Computed values

compound; space group; case; theory; remark; result
homogeneous gas-phase protolytic reaction between SiH3N(CH3)2 and CH3SH producing SiH3SCH3 and HN(CH3)2; -; -; ωB97X-D3(BJ); -; "reaction entropy at 298 K and 1 bar 1.3 J/(mol K); zero-point contribution to the reaction enthalpy 8.0 kJ/mol"
alpha-Al2O3; R-3c; C on O's site next to Ge on Al's site, charge +1, C1 symmetry, local vibrational mode: the only one; DFT (r2SCAN); "its lab check passed, but had no case like this; may lie within the host's longitudinal optical band"; "harmonic wavenumber 923 cm-1; harmonic wavenumber (¹³C in place of ¹²C at the defect's C) 893 cm-1"
monoclinic gallium(III) oxide; -; substitutional Bi impurity at the Ga site, neutral defect on the octahedrally coordinated Ga site; DFT (r2SCAN); -; displacement of Bi from the lattice site 0.17 Å
monoclinic HfO2; P21/c; S on O's site next to Si on Hf's site, charge -1, spin 1/2, on the O site with 4 Hf at a mean 2.20 Å, about C1 symmetry; hybrid DFT (HSE06); this charge is never the stable one; "net spin on all the Hf atoms 0.18 electrons; net spin on all the O atoms 0.28 electrons; net spin on all the S atoms 0.14 electrons; net spin on all the Si atoms 0.40 electrons"
AlN(10-10) with all Al on-top sites singly occupied by OH and all N on-top sites by H; -; band of the O-H stretch of OH bonded to Al (one mode per cell) at the reacting site after the step O-H* + MoO2Cl2 → O-MoO2Cl* + HCl, simulation cell of 0.9 nm²; DFT-PBEsol; "not checked against measurements; the product may have lower forms"; infrared intensity (per cell, field normal to the surface) 20 km/mol
reaction Mo(PhEt)2* → Mo(cyclo[C(CHCH3)CHCHCHCHCH])(PhEt)* + H* on Mo(321) precovered with 7.8 O per nm²; -; 1.67 nm² cell, PhEt: ethylbenzene; rev-vdW-DF2; "this method missed its lab check on clean surfaces' barriers; it binds differently on the clean surface"; energy of the transition state less that on the clean surface, both relative to the gas 3.39 eV
bare Si(111), with adatoms and rest atoms (2×2); -; "surface Si atom (bonded to 2 Si, and to 2 O of the adsorbate; 0.4 Å above the adsorbate-free surface's top heavy atom) beside reacted acetylacetone (enol) (split into C5H7O2 (on Si) and H (on Si)), 0.65 nm⁻² coverage"; PBEsol ΔSCF on r2SCAN+rVV10 geometries; "the real surface's full reconstruction is left out; other products may be lower"; "core-level Si 2p3/2 binding energy (from the vacuum level of the adsorbate-free surface, calibrated to one measured line) 106.09 eV; core-level Si 2p3/2 binding-energy shift (relative to the substrate's own line) 1.87 eV"
bare MgO (100) substrate; -; "surface Mg atom (bonded to 5 O, and to F of the adsorbate; 0.1 Å above the adsorbate-free surface's top heavy atom; one of 4 alike) beside the adsorbed product of the step WF6 → WF5* + F*, 0.71 nm⁻² coverage"; PBEsol ΔSCF on r2SCAN+rVV10 geometries; "its lab check passed, but had no case like this; its calibration, in a metal, may not carry over; the product may have lower forms"; core-level Mg 2p3/2 binding energy (from the vacuum level of the adsorbate-free surface, calibrated to one measured line) 53.66 eV
silicon dangling bond with two O back-bonds and one Si back-bond near the SiO2/Si(001) interface (model no. 2); -; 0.9 Å into the amorphous SiO2 from interface 1, total charge 0, reaction: Si-F + H2O → Si-OH + HF; r2SCAN + harmonic transition-state theory; "one path at one site in one model; only H's modes are counted, with one too many at the saddle; no tunnelling; not checked against measurements"; "kinetic isotope effect on the forward rate, hydrogen over deuterium (at 125 °C) 1.4; kinetic isotope effect on the forward rate, hydrogen over deuterium (at 400 °C) 1.3"
fluorinated w-ZnO(10-10), 11.9 F nm⁻²; -; C atom (bonded to 3 H and C) of intact adsorbed EtSH, 0.75 nm⁻² coverage; r2SCAN on r2SCAN+rVV10 geometries; "the surface is metastable, as it has a lower form; a bond of the surface opens"; "Bader charge of C (ground state) -0.01 e; Bader charge of C (with the core hole, counting its charge) -1.12 e; adsorbate's gain of Bader electrons with the core hole (which overstates the charge transfer) 0.11"
hexagonal vanadium mononitride; #187; vacancy-assisted Zr migration, occupying the V lattice site, associated with a missing V atom; optB86b-vdW on r2SCAN geometries; "not checked against measurements; a structure wasn't relaxed in its final electronic state"; solute-vacancy binding energy (positive if they attract) 0.96 eV
Si2N2O; Cmc21; Al on Si's site next to Al on Si's site, charge +1, spin 3/2, about C1 symmetry, nucleus: Si with 1 O at 1.61 Å and 3 N at 1.71 to 1.74 Å, 1.74 Å from the atom with the most spin, mean of 2 alike; PBEsol on HSE06 geometries; not a gapped ground state in this method; net spin on the atom (in its Voronoi cell) 0.000 electrons
cubic platinum dialuminide; #225; vacancy-assisted Ca migration, replacing aluminum, with an aluminum-site vacancy as its partner; RPBE on r2SCAN geometries; the same calculation in r2SCAN missed its lab check; activation energy of diffusion at a fixed vacancy concentration 0.28 eV
4H-silicon carbide; #186; pair made of a substitutional vanadium impurity at the Si site and a substitutional As impurity at the Si site, 4H polytype, charge 0, spin 1, on the hexagonal site of Si and the quasi-cubic site of Si, about Cs symmetry, nucleus: Si with 4 C at 1.83 to 1.91 Å, 3.1 Å from the atom with the most spin, mean of 2 alike; r2SCAN on HSE06 geometries; the isotropic part lacks core polarization; "isotropic ²⁹Si hyperfine coupling a -17.1 MHz; axial ²⁹Si hyperfine coupling b (A∥ = a + 2b) -0.93 MHz"
clean monoclinic ZrO2(-111) surface; -; "surface Zr atom (bonded to 6 O, and to F of the adsorbate; 0.9 Å below the adsorbate-free surface's top heavy atom; one of 3 alike) beside reacted SF4 (split into F3S (on O and Zr) and F (on Zr)), 0.75 nm⁻² coverage"; PBEsol ΔSCF on r2SCAN+rVV10 geometries; "its lab check passed, but had no case like this; other products may be lower; less sure for a transition metal in a compound"; core-level Zr 3d5/2 binding-energy shift (relative to the substrate's own line) 0.09 eV
GaSb (F-43m) with Tl on 3.12% of the Ga sites (5.5×10²⁰ cm⁻³); -; periodic array of neutral dopants, at the undoped r2SCAN+rVV10 lattice, no spin-orbit coupling; LAK on r2SCAN geometries; not checked against measurements; number of free carriers per dopant in the host's bands 0.00